DFT results

crystal  system  method  remark  (-/2-) thermodynamic transition level above the valence band edge [eV]  (-/2-) thermodynamic transition level below the conduction band edge [eV]
4H-silicon carbide  substitutional Fe on the Si site (FeSi), 2b site, CN = 4 (C), d<sub>avg</sub> = 1.89 Å  r²SCAN with HSE06 band edges  less sure for a partly filled d or f shell; a charge may not be stable; the host's gap may be too narrow; this method missed its lab check  3.12  0.02